Calculations on a single Al-for-Si substitution 2.5 Å under the mixed Ni–Si termination of NiSi(111) (axes chosen so that b < a < c) with rev-vdW-DF2 yield an Al height above the topmost atoms of the clean surface of -2.37 Å, an off-site displacement of Al of 0.12 Å, an Al–Ni NN distance of 2.32 Å, an Al–Si NN distance of 2.68 Å, a Bader charge of the aluminum atom of 1.77 e and a largest atomic displacement in the host lattice of 0.21 Å.